First-principles data

## gas-phase reaction ZrF4(PH3) → ZrF4 + PH3
PBE0-D3(BJ) results
reactant Zr-P distance to the leaving group: 2.994 Å
total Wiberg-Mayer bond order to the leaving ligand: 0.28
reciprocal of the compliance constant of the bond that breaks: 34 N/m
sum of Bader atomic charges over the leaving ligand in the reactant: 0.09 e
vertical electronic dissociation energy (unrelaxed fragments): 60 kJ mol⁻¹